Computed values

K₄Na₂BiSb (P-6m2); r2SCAN+rVV10; in-plane (ab) hole effective mass: 1.3 mₑ; hole mass parallel to the c-axis: 26 mₑ
Ti₄Mn₃Ga (Pmmm); r2SCAN; reflectivity at 450 nm: 48 %; reflectivity at 550 nm: 45 %; reflectivity at 633 nm: 48 %; reflectivity at 650 nm: 49 %
Mn5Ru3 (Pmmm); r2SCAN; average Bader charge of Mn: 0.49 e; average Bader charge of Ru: -0.82 e
Rb₂GeF₆ (rubidium hexafluorogermanate) (P-3m1); r2SCAN; Rb 4p orbital occupancy per atom: 6.0; centre of gravity of the occupied Rb 4p states with respect to the top of the valence band: -6.34 eV; Ge 4s orbital occupancy per atom: 0.5; centre of gravity of the occupied Ge 4s states with respect to the top of the valence band: -6.02 eV; Ge 4p orbital occupancy per atom: 0.7; centre of gravity of the occupied Ge 4p states with respect to the top of the valence band: -3.28 eV
Ag₅SF₄ (I4/m); r2SCAN; Ag–F nearest-neighbor distance: 2.26 Å; Ag–S nearest-neighbor distance: 2.46 Å
La₃RhIn₃Pb₂ (P-62m); r2SCAN; In 5s orbital occupancy per atom: 1.1; EF-referenced center of mass of the occupied In 5s partial DOS: -5.70 eV; In 5p orbital occupancy per atom: 2.0; EF-referenced center of mass of the occupied In 5p partial DOS: -2.72 eV; Pb 6s orbital occupancy per atom: 1.4; EF-referenced center of mass of the occupied Pb 6s partial DOS: -8.98 eV
Na₃Cr₃GeSe₈ (R-3m); r2SCAN; electron effective mass in the ab plane: 0.38 mₑ; conduction-band effective mass along c: 0.95 mₑ
Cs₃La₂AcS₆ (C2/m); HSE06; calculated Eg (direct): 3.49 eV; calculated E_gap with SO coupling: 3.34 eV; calculated minimum direct band gap with spin-orbit coupling: 3.44 eV
Ca₃(AsO₄)₂ (calcium arsenate) (R-3m); r2SCAN; average Bader charge of Ca: 1.66 e; average Bader charge of As: 2.83 e; average Bader charge of O: -1.33 e
Tl₂TbTmS₄ (P2/m); r2SCAN+rVV10 shifted to the HSE06 gap; nb(589 nm): 2.72; n (E ∥ a, λ = 589 nm): 2.73; index of refraction at 589 nm for light polarized perpendicular to the ab-plane: 2.83
CuAlBr₄ (copper(I) tetrabromoaluminate) (P-42c); r2SCAN+rVV10; magnitude of CQ(Al): 0.615 MHz; highest-frequency Al NQR line: 0.163 MHz; principal component of the electric field gradient at the bromine site: 25.6 ×10²¹ V/m²; asymmetry parameter η of the Br EFG tensor: 0.81; magnitude of CQ(Br): 191 MHz; highest-frequency Br NQR line: 106 MHz
Ca₅Pd₆Ge₆ (Im-3m); r2SCAN; Pd 4d orbital occupancy per atom: 9.4; EF-referenced center of mass of the occupied Pd 4d partial DOS: -3.44 eV; Ge 4s orbital occupancy per atom: 1.5; EF-referenced center of mass of the occupied Ge 4s partial DOS: -8.67 eV; Ge 4p orbital occupancy per atom: 3.3; EF-referenced center of mass of the occupied Ge 4p partial DOS: -2.87 eV